Calculated properties

DFT (r2SCAN) predicts that the Fe2Co3 (107) surface (#139) has a surface energy γ of 2.81 J/m².
DFT (r2SCAN) predicts that the (110) surface of Bi6Zn2Ru8O27 (C2) (remark: perhaps lowered by a distortion) has a surface energy γ of 1.03 J/m².